According to HSE06 + SOC, free holes in β-metaboric acid (remark: The holes are so heavy that they may hop rather than move in bands, which the calculation assumes) has a (PF/τ)_max (300 K) of 7.3 ×10¹⁰ W/(m K² s), a (PF/τ)_max (600 K) of 7.3 ×10¹⁰ W/(m K² s) and a (PF/τ)_max (900 K) of 7.4 ×10¹⁰ W/(m K² s).